Simulation summary

| crystal | space group | system | method | remark | result |
|---|---|---|---|---|---|
| tetragonal Nb4N3 (niobium nitride) | I4/mmm | V_N–O complex, ground-state N site, CN of O = 6 Nb, including the cost of creating the vacancy, O delivered from H2O with H2 evolved, N to its elemental state | r2SCAN meta-GGA | not checked against measurements | energy of solution ΔE_sol (ZPE not included) 1.17 eV; E_sol (with ZPE) 0.94 eV |
| hexagonal Ta5N6 (tantalum nitride) | P63/mcm | V_N–H complex, H coordination: 4 Ta, incl. E_f(V_N) vs. elemental N, H source: H2 gas | PBEsol on rescaled r2SCAN geometries | not checked against measurements; the real crystal is probably full of vacancies, unlike this ideal one | energy of solution ΔE_sol (ZPE not included) 2.23 eV; solution energy E_sol with r²SCAN ZPE 2.28 eV |
| cubic HfC (hafnium carbide) | Fm-3m | nickel replacing carbon (Ni_{C}), chemical potentials bounded by the elemental phases or spontaneous vacancy formation, competing compounds not considered | PBEsol on r2SCAN geometries | not checked against measurements | Ni impurity formation energy in the Hf-rich limit, referenced to bulk Ni 2.11 eV; Ni impurity formation energy in the C-rich limit, referenced to bulk Ni 3.32 eV |
| added Ir atom in a-WO3 | - | q = +2, EF = Eg/2 above the VBM, average of the lowest-energy sites of all cells | PBEsol on r2SCAN geometries | not checked against measurements; a learned potential made the glass; the glass settled further in some cells; charge or spin leaves the guest in some cells | solution energy relative to bulk Ir 0.00 eV; incorporation energy relative to an isolated Ir atom -8.37 eV |
| added Bi atom in a-W50Si20N30 | - | starting positions at the largest voids, after relaxation, mean over sites | r2SCAN meta-GGA | not checked against measurements; a learned potential made the glass | solution energy relative to bulk Bi 2.44 eV |
| TiSi2O6 in the amorphous state | - | one NO molecule, most favorable site in one cell, center to nearest glass atom 2.58 Å before insertion, shortest contact after insertion 2.45 Å for N–Ti | r2SCAN+rVV10 | not checked against measurements; a learned potential made the glass; the search can miss sites where the gas takes an electron or reacts | incorporation energy E_inc (free-gas reference, negative means bound) -0.50 eV; change in zero-point energy on dissolution 0.05 eV |
| CoSi2 | Fm-3m | Bi on Co's site, rich limits set by the pure elements or spontaneous vacancies, ignoring other compounds | RPBE on r2SCAN geometries | not checked against measurements | Bi impurity formation energy in the Co-rich limit, referenced to bulk Bi 5.02 eV; Bi impurity formation energy in the Si-rich limit, referenced to bulk Bi 3.78 eV |
| trigonal Ta2C (tantalum carbide) | P-3m1 | boron interstitial defect (B_{i}), energetically preferred site, surrounded by 6 Ta and 2 C, B chemical potential from rhombohedral α-B | r2SCAN meta-GGA | not checked against measurements | energy of solution ΔE_sol (ZPE not included) 0.29 eV |
| trigonal Nb2N (niobium nitride) | P-31m | zirconium replacing niobium (Zr_{Nb}), chemical potentials bounded by the elemental phases or spontaneous vacancy formation, competing compounds not considered | optB86b-vdW on r2SCAN geometries | not checked against measurements | Zr impurity formation energy in the Nb-rich limit, referenced to bulk Zr -0.55 eV; Zr impurity formation energy in the N-rich limit, referenced to bulk Zr -2.13 eV |
| hexagonal NbB2 (niobium boride) | P6/mmm | beryllium interstitial defect (Be_{i}) | optB86b-vdW on r2SCAN geometries | not checked against measurements; it pushes an atom of B off its site | solution energy of Be relative to bulk Be 4.92 eV |
| trigonal Ni2Al3 intermetallic | P-3m1 | yttrium replacing aluminum (Y_{Al}), energetically preferred site among the inequivalent ones | optB86b-vdW on r2SCAN geometries | not checked against measurements | dissolution energy of Y with elemental bulk Y and Al as reference states 1.58 eV |
| hexagonal VN (vanadium nitride) | P-6m2 | silicon replacing nitrogen (Si_{N}), chemical potentials bounded by the elemental phases or spontaneous vacancy formation, competing compounds not considered | r2SCAN meta-GGA | not checked against measurements | Si impurity formation energy in the V-rich limit, referenced to bulk Si 4.31 eV; Si impurity formation energy in the N-rich limit, referenced to bulk Si 7.02 eV |
| orthorhombic TiSi2 (titanium silicide) | Cmcm | indium replacing silicon (In_{Si}), energetically preferred site among the inequivalent ones | r2SCAN meta-GGA | not checked against measurements | dissolution energy of In with elemental bulk In and Si as reference states 1.22 eV |
| tetragonal IrO2 (iridium oxide) | P42/mnm | silicon replacing oxygen (Si_{O}), chemical potentials bounded by the elemental phases or spontaneous vacancy formation, competing compounds not considered | r2SCAN meta-GGA | not checked against measurements | Si impurity formation energy in the Ir-rich limit, referenced to bulk Si 1.75 eV; Si impurity formation energy in the O-rich limit, referenced to bulk Si 3.18 eV |
| orthorhombic MoN (molybdenum nitride) | Pnma | indium replacing molybdenum (In_{Mo}) | r2SCAN meta-GGA | not checked against measurements; the perfect host can distort, which makes this less sure | dissolution energy of In with elemental bulk In and Mo as reference states 3.21 eV |
| WN | Pm-3m | Hf on W's site, rich limits set by the pure elements or spontaneous vacancies, ignoring other compounds | optB86b-vdW on r2SCAN geometries | not checked against measurements | Hf impurity formation energy in the W-rich limit, referenced to bulk Hf -0.99 eV; Hf impurity formation energy in the N-rich limit, referenced to bulk Hf -2.07 eV |